compound; symmetry; system; method; remark; magnetic moment [μB per atom]; measured
TiMnFeAl; F-43m; -; PBEsol; -; 0.49; -
Ni2Co4Fe; R3m, rhombohedral; (11-20) surface plane, 4.9 Å thick film; PBEsol; -; 1.59; -
MnCaSb2; P4/nmm, tetragonal; (100) surface plane, 4.3 Å thick film; mBEEF; not the ground state; 1.03; -
NiPdF6; R-3, rhombohedral; -; HSE12; -; 0.25; saturation moment per atom = 0.177 μB (LiSbF6 type, 4.2 K, magnetization vs 1/H)